Simulation summary

r²SCAN+rVV10 predicts that a (010)-oriented surface of GaAlS$_3$ (Cc) (slab thickness = 12.8 Å) (remark: doubtful: it includes the strain energy of another functional's geometry) has a surface energy γ of 0.68 J/m^2.
AM05 predicts that niobium disulfide (NbS$_2$) (P4$_2$/mnm) has a DOS near E$_F$ (about ±0.2 eV) of 0.498 states/eV per atom.
PBE predicts that Zn$_3$Pb (Pm-3m) has a volume per atom of 20.5 Å^3/atom.
LDA predicts that a (11-20)-oriented surface of SiGe (P3m1) (hydrogen-terminated film, 6.0 Å thick) has a CBM depth below vacuum of 3.43 eV.
r2SCAN predicts that In$_6$Ga$_6$P$_9$SbAs$_2$ (Pm) (remark: doubtful: it includes the strain energy of another functional's geometry) has an enthalpy of formation of -0.38 eV atom⁻¹.
PBEsol predicts that a neutral Mn interstitial in Mn2V2O7 (C2/m) (33-atom cell) has a net spin magnetisation per cell of 37 μB and a maximum atom-resolved spin moment of 3.736 μB.
vdW-DF-cx gives CuAg$_3$Br$_4$ (P-43m) a directional harmonic mean hole mass ⟨1/m$_h$*⟩⁻¹ of 0.681 m0, a maximum zone-centre phonon frequency ω$_{max}$ of the modelled cell of 162.2 cm-1 and an energy of mixing ΔE$_{mix}$ (reference states: AgBr and CuBr, both in space group F-43m) of 1.867 meV atom⁻¹.
PBEsol predicts that a neutral H interstitial in TiMoCo$_6$ (P-6m2) (supercell of 24 atoms) has a DOS near E$_F$ (about ±0.4 eV) of 1.014 states/eV per atom.
PBEsol predicts that a (100) film of Mg3Zn2O5 (about 13 Å thick ({211} on the underlying cubic axes)) has a work function of 5.12 eV.
r2SCAN predicts that a (001)-oriented surface of MoPt2-type VPt$_2$ (slab thickness = 4.2 Å) has a DOS near E$_F$ (about ±0.2 eV) of 1.644 states/eV per atom.
MACE-MPA-0 (machine-learned potential) predicts that Pd$_2$GeSi (Pmn2$_1$) has a volume per atom of 15.5 Å^3/atom.
r2SCAN predicts that a (001)-oriented surface of CoNiAl$_2$ (P2$_1$) (slab thickness = 13.7 Å) has a surface energy γ of 2.70 J/m^2.
PW91 predicts that a (010)-oriented surface of Co$_4$HfZrSi$_4$ (C2/m) (slab thickness = 3.7 Å) (remark: doubtful: it includes the strain energy of another functional's geometry) has a surface energy γ of 2.45 J/m^2.
PBE gives a Zn atom occupying an Al lattice site (site 2 of 3) in tohdite (HAl$_5$O$_8$) (1 in every 10 substituted) a net spin magnetisation per cell of 1 μB and a maximum atom-resolved spin moment of 0.189 μB.
PET-OMAD-S (machine-learned potential) predicts that InGa$_5$As$_2$P$_4$ (P1) has an enthalpy of formation of -0.33 eV atom⁻¹.
HSE06@PBE predicts that a (11-20)-oriented surface of InAlO$_3$ (R3c) (slab thickness = 10.3 Å) has a calculated band-gap energy of 3.38 eV.
PBE+rVV10L gives a Li atom occupying a Rh lattice site in IrRhAl$_4$ (I4/mmm) (1 in every 4 substituted) (remark: doubtful: it includes the strain energy of another functional's geometry) a substitutional energy of 2.29 eV.
RPBE predicts that Re$_2$C (P6$_3$/mmc) has a DOS near E$_F$ (about ±0.4 eV) of 0.260 states/eV per atom.
HSE06@PBE predicts that a nanosheet of Hf$_4$S$_5$Se$_3$ (Cm) (number of layers: 1) has a calculated minimum vertical band gap of 1.840 eV.
In the lab, HgTe (F-43m) shows an ionisation energy of 5.5 eV (photoelectric threshold). PBEsol+D3(BJ) gives a (10-10)-oriented surface of cinnabar mercury telluride (slab thickness = 5.5 Å) an ionisation energy of 4.17 eV.
MACE-MPA-0+D3(BJ) (machine-learned potential) gives Hf$_2$Se$_3$S (P-3m1) an arithmetic mean of the Voigt and Reuss shear moduli of 28.67 GPa, a Young's modulus (Voigt–Reuss–Hill average) of 68.80 GPa, an elastic modulus C$_{11}$ of 124.2 GPa, an elastic modulus C$_{12}$ of 18.70 GPa, an elastic modulus C$_{13}$ of 10.58 GPa and an elastic modulus C$_{33}$ of 49.75 GPa.
PBEsol predicts that a neutral vacant Fe site in FeCo$_3$ (P4/mmm) (Co-rich limit, 32-atom supercell) has an E$_{form}$ of 2.11 eV.
PBE gives a (100)-oriented surface of CsRbO$_2$ (Imm2) (slab thickness = 8.4 Å) (remark: doubtful: it includes the strain energy of another functional's geometry) a surface energy γ of 0.32 J/m^2.
r2SCAN gives a nanosheet of As$_2$Sb$_2$Br$_5$ClI$_6$ a ΔE$_{mix}$ vs. isostructural 2D AsSbCl$_3$I$_3$ and 2D AsSbBr$_3$I$_3$ of 0.520 meV atom⁻¹.